Simulation summary

An ultrathin sheet of WSeTe was studied in HSE06@PBE (remark: doubtful), where its VBM depth below vacuum equals 5.44 eV.